DFT results

Q: What does r²SCAN give for orthorhombic In3AlSbP2As [Ima2]?
A: The formation energy is -0.34 eV/atom.

Q: What does HSE give for orthorhombic FeCo6Ga5 [Cmmm] (remark: doubtful: it includes the strain energy of another functional's geometry)?
A: The formation energy is -0.18 eV/atom.

Task: estimate the GGA-PBEsol result for orthorhombic ZnTiO3 (zinc metatitanate) [Cmc2_1].
Answer: formation energy -2.40 eV/atom
Experimentally, ZnTiO3 (R-3) has a formation enthalpy of -309.1 kcal/mol (298 K).

Q: What does GGA-PBEsol give for rhombohedral CaCu3 [R-3m]?
A: The formation energy is -0.05 eV/atom.

Task: estimate the PET-OMat-S (machine-learned potential) result for tetragonal BSiGeP [P-4].
Answer: formation energy -0.08 eV/atom

Q: What does OFR2 give for rhombohedral Na2CaMgBr6 [R3] (remark: doubtful: it includes the strain energy of another functional's geometry)?
A: The formation energy is -1.89 eV/atom.

Task: estimate the r²SCAN result for monoclinic Mg6STe5 [C2/m].
Answer: formation energy -1.06 eV/atom

Q: What does GGA-PBEsol give for post-perovskite magnesium metagermanate [Cmcm]?
A: The formation energy is -2.11 eV/atom.
Experimentally, MgGeO3 (phase not stated) has a formation enthalpy of -1208.3 kJ/mol, or -2.5046 eV/atom (298 K).

Task: estimate the PET-MAD-S 1.6 (machine-learned potential) result for monoclinic Cd2Ge2P3As [C2].
Answer: formation energy -0.16 eV/atom

Task: estimate the DFT-LDA result for tetragonal Y5IrZn4 [P4/mmm] (remark: doubtful: it includes the strain energy of another functional's geometry).
Answer: formation energy -0.39 eV/atom

Task: estimate the GGA-PBEsol result for triclinic LaPd8In2 [P-1] (remark: doubtful: it relaxed to a cell whose proportions differ from the given one's by over 8%).
Answer: formation energy -0.52 eV/atom

Task: estimate the r²SCAN result for CsLi2Sb [Pmmn].
Answer: formation energy -0.71 eV/atom

Q: What does r²SCAN give for rhombohedral CsRb2Ag3BiSb [R3m]?
A: The formation energy is -0.40 eV/atom.

Task: estimate the HSE result for monoclinic TiTa2W8 [C2/m] (remark: doubtful: it includes the strain energy of another functional's geometry).
Answer: formation energy -0.06 eV/atom

Q: What does r2SCAN+D3(BJ) give for Mg2Al2S2Se3 [P-3m1]?
A: The formation energy is -1.36 eV/atom.

Q: What does PBEsol+D3 give for LiNbO3-type zinc metastannate [R3c]?
A: The formation energy is -1.68 eV/atom.